| Formula | Symmetry | System | Method | Remark | Result |
|---|---|---|---|---|---|
| Si$_{2}$Cl$_{6}$ on freestanding 1L-MoS$_{2}$ | - | not dissociated, surface concentration 0.72E14 cm-2 | RPBE-D3//r²SCAN+rVV10 | not checked against measurements | adsorption energy (negative if bound) -0.53 eV |
| adsorbed P atom on IrAl(110) with mixed Al–Ir termination | - | - | RPBE//rev-vdW-DF2 | the same calculation in rev-vdW-DF2 missed its lab check | formation energy (against PH3(g) and H2(g)) -1.02 eV |
| the gas-phase dissociation HCS → CH + S | - | - | B2GP-PLYP-D3(BJ)//ωB97X-D3(BJ) | not checked against measurements | bond dissociation energy at 0 K 5.98 eV |
| IGZO | P2/m | nitrogen–fluorine defect pair ($\mathrm{N_{O}}$–$\mathrm{F_{O}}$), C1-symmetry configuration with q = 0, row-wise Ga–Zn order | HSE06 at r²SCAN's lattice | - | mean distance from N to 2 Ga neighbours (for the defect's N) 1.881 Å; bond length F-Ga (at the defect) 1.920 Å |